The band of the Si-O stretch of O bonded to Hf and Si (mixed with the Hf-O stretch of O bonded to Hf and Si; one mode per cell) at the reacting site before the step Hf-O-H* + HfCl4 → Hf-O-HfCl3* + HCl (earlier: HfCl4 binds at O-H and loses Cl as HCl, then H2O replaces the grafted group's Cl with OH, releasing HCl (three times)) on Q³ α-cristobalite SiO2(101) surface (4.9 SiOH nm⁻²) (simulation cell of 1.6 nm²) was studied in PBEsol (remark: not checked against measurements), where its integrated IR absorption intensity per cell, polarised along the surface normal equals 250 km/mol.